First-principles data

With r²SCAN, we obtain for Y₄Ni₂Ge₄Bi (space group C2/m) an absorption cross section per particle volume (C_abs/V) for a small sphere immersed in water, 400 to 700 nm of 15 μm²/μm³ and an absorption cross section per particle volume (C_abs/V) for a small sphere immersed in water, 700 to 1350 nm of 5.4 μm²/μm³.
Calculations on DyZnTl intermetallic (space group P6₃/mmc) with r²SCAN yield an absorption cross section per particle volume (C_abs/V) for a small sphere immersed in water, 400 to 700 nm of 16 μm²/μm³ and an absorption cross section per particle volume (C_abs/V) for a small sphere immersed in water, 700 to 1350 nm of 5.5 μm²/μm³.